{"compound": "cubic niobium carbide", "space_group": "Fm-3m, cubic", "system": "Ni diffusion by exchange with a vacancy, Nb sublattice, paired with V_Nb, rich limits at the elemental references or the onset of spontaneous vacancy formation, other compounds not considered", "method": "optB86b-vdW on r2SCAN geometries", "remark": "the same calculation in r2SCAN missed its lab check; a lower path may be missing; diffusion in real samples may be far faster", "Ea for diffusion, equilibrium cv, Nb-rich [eV]": 7.26, "Ea for diffusion, equilibrium cv, C-rich [eV]": 7.13}